| Crystal | Case | Method | Remark | Charge state stable throughout the bandgap of 4H-SiC [e] |
|---|---|---|---|---|
| a C dangling bond (backed by three Si) with added H near the interface of nitrided SiO2 on 4H-SiC(11-20) | 0.8 Å into the 4H-SiC from interface 1 | HISS | one site in one model; shallow levels aren't counted; a lower structure may be missing | 0.00 |